We ran PBEsol + spin-orbit coupling on half-Heusler MgCuBi (space group F-43m) and found that its ω_p is 3.4 eV, its rms Fermi velocity √⟨v_F²⟩ is 0.73 ×10⁶ m/s, its total density of states at E_F (spin up + spin down) is 0.17 per eV per atom, its electron-phonon coupling strength is 0.18, its transport electron-phonon coupling constant is 0.17 and its phonon energy at which the cumulative transport electron-phonon coupling reaches half its total is 9.9 meV.

When tetragonal tungsten manganese boride (W2MnB2) (space group P4/mbm, No. 127) is calculated with DFT-PBEsol, the plasma frequency per spin channel is 2.9 eV, the N(E_F) per spin is 0.22 per eV per atom, the EPC constant λ (each spin) is 0.39 and the spin-resolved λ_tr (either spin channel) is 0.40.

When A15 Mo3Al (space group Pm-3n, No. 223) is calculated with DFT-r2SCAN, the ω_p is 4.2 eV, the rms Fermi velocity √⟨v_F²⟩ is 0.50 ×10⁶ m/s, the ħω_ln is 25 meV, the α²F(ω)/ω-weighted RMS phonon energy is 26 meV, the electron-phonon coupling constant λ times mean square phonon energy is 230 meV² and the phonon energy at which the cumulative electron-phonon coupling λ(ω) reaches half its total is 24 meV.

When tetragonal TaW7 intermetallic (space group P4/mmm, No. 123) is calculated with PBEsol + spin-orbit coupling, the ω_p is 6.0 eV, the rms Fermi velocity √⟨v_F²⟩ is 0.79 ×10⁶ m/s, the total density of states at E_F (spin up + spin down) is 0.35 per eV per atom, the electron-phonon coupling strength is 0.19, the transport electron-phonon coupling constant is 0.20 and the phonon energy at which the cumulative transport electron-phonon coupling reaches half its total is 21 meV.

When hexagonal hafnium sulfide (Hf2S) (space group P63/mmc, No. 194) is calculated with PBEsol + spin-orbit coupling, the plasma energy ħω_p along a is 3.0 eV and the ω_p (E ∥ c) is 3.2 eV.

When tetragonal copper germanide (Cu4Ge) (space group I4/m, No. 87) is calculated with DFT-r2SCAN, the ω_p is 7.2 eV, the rms Fermi velocity √⟨v_F²⟩ is 0.96 ×10⁶ m/s, the total density of states at E_F (spin up + spin down) is 0.26 per eV per atom, the electron-phonon coupling strength is 0.29, the transport electron-phonon coupling constant is 0.31 and the phonon energy at which the cumulative transport electron-phonon coupling reaches half its total is 15 meV.

When Heusler Cu2TiIn (space group Fm-3m, No. 225) is calculated with DFT-r2SCAN, the ω_p is 4.5 eV, the rms Fermi velocity √⟨v_F²⟩ is 0.50 ×10⁶ m/s, the total density of states at E_F (spin up + spin down) is 0.46 per eV per atom, the electron-phonon coupling strength is 0.28, the transport electron-phonon coupling constant is 0.32 and the phonon energy at which the cumulative transport electron-phonon coupling reaches half its total is 14 meV.

We ran PBEsol + spin-orbit coupling on C15 TaV2 (space group Fd-3m, No. 227) and found that its ω_p is 3.3 eV, its rms Fermi velocity √⟨v_F²⟩ is 0.20 ×10⁶ m/s, its ħω_ln is 21 meV, its α²F(ω)/ω-weighted RMS phonon energy is 25 meV, its electron-phonon coupling constant λ times mean square phonon energy is 420 meV² and its phonon energy at which the cumulative electron-phonon coupling λ(ω) reaches half its total is 26 meV.

We ran PBEsol + spin-orbit coupling on TaGa2Al (space group I-4m2) and found that its ω_p is 1.9 eV, its rms Fermi velocity √⟨v_F²⟩ is 0.40 ×10⁶ m/s, its ħω_ln is 19 meV, its α²F(ω)/ω-weighted RMS phonon energy is 24 meV, its electron-phonon coupling constant λ times mean square phonon energy is 51 meV² and its phonon energy at which the cumulative electron-phonon coupling λ(ω) reaches half its total is 20 meV.

When tetragonal RhAuZn2 intermetallic (space group P4/mmm, No. 123) is calculated with DFT-r2SCAN, the plasma energy ħω_p along a is 4.4 eV and the ω_p (E ∥ c) is 5.6 eV.

We ran DFT-r2SCAN on NiAs-type NiBi and found that its plasma energy ħω_p along a is 6.7 eV and its ω_p (E ∥ c) is 5.9 eV.

We ran PBEsol + spin-orbit coupling on Zr4C2SbSe (space group P-6m2) and found that its plasma energy ħω_p along a is 4.4 eV and its ω_p (E ∥ c) is 2.8 eV.

We ran DFT-r2SCAN on tetragonal tin phosphide (SnP) (space group I4mm, No. 107) and found that its plasma energy ħω_p along a is 8.8 eV and its ω_p (E ∥ c) is 2.9 eV.

When α-DyAl3 is calculated with DFT-r2SCAN, the ω_p is 4.5 eV, the rms Fermi velocity √⟨v_F²⟩ is 0.80 ×10⁶ m/s, the ħω_ln is 22 meV, the α²F(ω)/ω-weighted RMS phonon energy is 26 meV, the electron-phonon coupling constant λ times mean square phonon energy is 160 meV² and the phonon energy at which the cumulative electron-phonon coupling λ(ω) reaches half its total is 25 meV.

When rhombohedral tin telluride (Sn5Te6) (space group R-3m, No. 166) is calculated with DFT-r2SCAN, the plasma energy ħω_p along a is 2.7 eV and the ω_p (E ∥ c) is 2.1 eV.

We ran DFT-r2SCAN on orthorhombic iridium germanide (IrGe) (space group Pnma, No. 62) and found that its ω_p is 5.1 eV, its rms Fermi velocity √⟨v_F²⟩ is 0.55 ×10⁶ m/s, its ħω_ln is 9.7 meV, its α²F(ω)/ω-weighted RMS phonon energy is 14 meV, its electron-phonon coupling constant λ times mean square phonon energy is 160 meV² and its phonon energy at which the cumulative electron-phonon coupling λ(ω) reaches half its total is 8.9 meV.

We ran DFT-PBEsol on tetragonal FeCo4 intermetallic (space group I4/m, No. 87) and found that its majority-spin plasma energy is 5.6 eV, its density of states at the Fermi energy in the majority spin channel is 0.15 per eV per atom, its EPC constant λ (majority spin) is 0.11, its majority-spin transport electron-phonon coupling constant is 0.10, its minority-spin plasma energy is 2.6 eV and its minority-spin DOS at E_F is 0.86 per eV per atom.

When C15 ScAl2 is calculated with DFT-r2SCAN, the ω_p is 4.2 eV, the rms Fermi velocity √⟨v_F²⟩ is 0.46 ×10⁶ m/s, the ħω_ln is 26 meV, the α²F(ω)/ω-weighted RMS phonon energy is 29 meV, the electron-phonon coupling constant λ times mean square phonon energy is 210 meV² and the phonon energy at which the cumulative electron-phonon coupling λ(ω) reaches half its total is 26 meV.

When orthorhombic CaMg5Ga2 intermetallic (space group Immm, No. 71) is calculated with DFT-r2SCAN, the plasma energy ħω_p along a is 4.6 eV, the Drude plasma frequency along b is 4.5 eV and the ω_p (E ∥ c) is 5.0 eV.

When L12 Ni3Sn (space group Pm-3m, No. 221) is calculated with DFT-r2SCAN, the ω_p is 1.7 eV, the rms Fermi velocity √⟨v_F²⟩ is 0.14 ×10⁶ m/s, the total density of states at E_F (spin up + spin down) is 0.70 per eV per atom, the electron-phonon coupling strength is 0.11, the transport electron-phonon coupling constant is 0.13 and the phonon energy at which the cumulative transport electron-phonon coupling reaches half its total is 17 meV.

We ran DFT-PBEsol on orthorhombic Ni3Cu intermetallic (space group Pmmm, No. 47) and found that its majority-spin plasma energy is 4.8 eV, its density of states at the Fermi energy in the majority spin channel is 0.19 per eV per atom, its EPC constant λ (majority spin) is 0.058, its majority-spin transport electron-phonon coupling constant is 0.059, its minority-spin plasma energy is 2.9 eV and its minority-spin DOS at E_F is 1.32 per eV per atom.

When hexagonal tantalum vanadium silicide (Ta2V3Si) (space group P63/mmc, No. 194) is calculated with DFT-r2SCAN, the ω_p is 3.4 eV, the rms Fermi velocity √⟨v_F²⟩ is 0.28 ×10⁶ m/s, the total density of states at E_F (spin up + spin down) is 0.86 per eV per atom, the electron-phonon coupling strength is 0.85, the transport electron-phonon coupling constant is 0.81 and the phonon energy at which the cumulative transport electron-phonon coupling reaches half its total is 22 meV.

When hexagonal Ti3Al intermetallic (space group P63/mmc, No. 194) is calculated with DFT-r2SCAN, the ω_p is 2.2 eV, the rms Fermi velocity √⟨v_F²⟩ is 0.26 ×10⁶ m/s, the total density of states at E_F (spin up + spin down) is 0.48 per eV per atom, the electron-phonon coupling strength is 0.22, the transport electron-phonon coupling constant is 0.24 and the phonon energy at which the cumulative transport electron-phonon coupling reaches half its total is 24 meV.

When skutterudite-type NiSb3 is calculated with DFT-r2SCAN, the ω_p is 3.9 eV, the rms Fermi velocity √⟨v_F²⟩ is 0.49 ×10⁶ m/s, the total density of states at E_F (spin up + spin down) is 0.59 per eV per atom, the electron-phonon coupling strength is 0.42, the transport electron-phonon coupling constant is 0.42 and the phonon energy at which the cumulative transport electron-phonon coupling reaches half its total is 13 meV.

When Ca2MgPt2 (space group Immm) is calculated with PBEsol + spin-orbit coupling, the plasma energy ħω_p along a is 5.0 eV, the Drude plasma frequency along b is 4.7 eV and the ω_p (E ∥ c) is 3.9 eV.

We ran DFT-r2SCAN on tetragonal palladium indium sulfide (Pd8In2S) (space group P4/mmm, No. 123) and found that its ω_p is 3.0 eV, its rms Fermi velocity √⟨v_F²⟩ is 0.43 ×10⁶ m/s, its ħω_ln is 14 meV, its α²F(ω)/ω-weighted RMS phonon energy is 18 meV, its electron-phonon coupling constant λ times mean square phonon energy is 77 meV² and its phonon energy at which the cumulative electron-phonon coupling λ(ω) reaches half its total is 13 meV.

We ran DFT-r2SCAN on hexagonal scandium zirconium tin carbide (ScZrSnC) (space group P63mc, No. 186) and found that its ω_p is 3.6 eV, its rms Fermi velocity √⟨v_F²⟩ is 0.62 ×10⁶ m/s, its total density of states at E_F (spin up + spin down) is 0.24 per eV per atom, its electron-phonon coupling strength is 0.19, its transport electron-phonon coupling constant is 0.22 and its phonon energy at which the cumulative transport electron-phonon coupling reaches half its total is 25 meV.

We ran DFT-PBEsol on cubic NbMnFe4 intermetallic (space group F-43m, No. 216) and found that its majority-spin plasma energy is 2.9 eV, its density of states at the Fermi energy in the majority spin channel is 0.29 per eV per atom, its EPC constant λ (majority spin) is 0.19, its majority-spin transport electron-phonon coupling constant is 0.22, its minority-spin plasma energy is 2.7 eV and its minority-spin DOS at E_F is 0.44 per eV per atom.

We ran DFT-r2SCAN on TiTaC2 (space group R-3m) and found that its ω_p is 6.4 eV, its rms Fermi velocity √⟨v_F²⟩ is 0.76 ×10⁶ m/s, its total density of states at E_F (spin up + spin down) is 0.28 per eV per atom, its electron-phonon coupling strength is 0.53, its transport electron-phonon coupling constant is 0.67 and its phonon energy at which the cumulative transport electron-phonon coupling reaches half its total is 33 meV.

We ran DFT-r2SCAN on tetragonal Sr2IrPt3Al4 intermetallic (space group P-4m2, No. 115) and found that its ω_p is 4.0 eV, its rms Fermi velocity √⟨v_F²⟩ is 0.54 ×10⁶ m/s, its total density of states at E_F (spin up + spin down) is 0.41 per eV per atom, its electron-phonon coupling strength is 0.33, its transport electron-phonon coupling constant is 0.35 and its phonon energy at which the cumulative transport electron-phonon coupling reaches half its total is 12 meV.

When rhombohedral gallium titanium nitride (Ga2Ti5N3) (space group R-3m, No. 166) is calculated with DFT-r2SCAN, the ω_p is 2.9 eV, the rms Fermi velocity √⟨v_F²⟩ is 0.27 ×10⁶ m/s, the total density of states at E_F (spin up + spin down) is 0.54 per eV per atom, the electron-phonon coupling strength is 0.55, the transport electron-phonon coupling constant is 0.53 and the phonon energy at which the cumulative transport electron-phonon coupling reaches half its total is 32 meV.

We ran DFT-r2SCAN on tetragonal Pd3Cu2Ag intermetallic (space group P4/mmm, No. 123) and found that its ω_p is 6.1 eV, its rms Fermi velocity √⟨v_F²⟩ is 0.67 ×10⁶ m/s, its total density of states at E_F (spin up + spin down) is 0.46 per eV per atom, its electron-phonon coupling strength is 0.17, its transport electron-phonon coupling constant is 0.14 and its phonon energy at which the cumulative transport electron-phonon coupling reaches half its total is 13 meV.